{"formula": "ZrAg2Si2", "sg": "Fmmm", "xc": "PBEsol", "remark": "doubtful: it relaxed to a cell whose proportions differ from the given one's by over 8%", "volume [Å³/atom]": 16.6}
{"formula": "Sc6CN2", "sg": "C2/m", "xc": "PBEsol", "volume [Å³/atom]": 16.0}
{"formula": "orthorhombic Mo2Pd10CuAg3", "sg": "Amm2", "xc": "PBEsol", "remark": "doubtful: it relaxed to a cell whose proportions differ from the given one's by over 8%", "volume [Å³/atom]": 14.8}
{"formula": "tetragonal Ba4NaAgLi2Te4F4", "sg": "I-42m", "xc": "r2SCAN", "volume [Å³/atom]": 25.6}
{"formula": "monoclinic Ca2Pd2Ga", "sg": "C2/c", "xc": "MACE-MPA-0 (machine-learned potential)", "volume [Å³/atom]": 22.0}
{"formula": "AlAsSiS", "sg": "P3m1", "xc": "r²SCAN+D4+SOC", "volume [Å³/atom]": 22.7}
{"formula": "tetragonal Ba2Ca2Ag4TeS3F4", "sg": "I4mm", "xc": "HSE06", "volume [Å³/atom]": 20.3}
{"formula": "orthorhombic TlInCdGeSe4", "sg": "I222", "xc": "MACE-MPA-0 (machine-learned potential)", "volume [Å³/atom]": 28.5}